DFT results

1. Al2PSb in P3m1, +2% biaxial strain in the (0001) plane: r²SCAN volume per atom 26 A^3/atom
2. Ta5Au in Cmmm: EAM (force field) (remark: doubtful: it relaxed to a cell whose proportions differ from the given one's by over 8%) volume per atom 18 A^3/atom